DFT results

According to DFT-PBEsol, InGa₃As₂Sb₂ (#42) has a crystal density of 5.530 g/cc, a mean nearest-neighbor separation of 2.544 Å, a unit-cell parameter a of 8.463 Å, a b of 8.494 Å, a c of 11.99 Å and a mean Ga–neighbor distance (4 nearest neighbors) of 2.562 Å.
According to DFT-PBEsol, a neutral Ca vacancy in Ca2Mg5Y (I4/mmm) (32-atom cell, from the pure elements) has an E_f of 1.44 eV.
According to DFT-r2SCAN, Pd₂Te₃ (#166) has a unit-cell parameter a of 4.061 Å, a c of 50.74 Å, a crystal density of 8.188 g/cc, a mean nearest-neighbor separation of 2.680 Å and a smallest interatomic separation of 2.635 Å.
According to DFT (LDA), V₄Mo₃ (#166) has a density of states within about 0.4 eV of the Fermi energy of 0.951 states/eV per atom.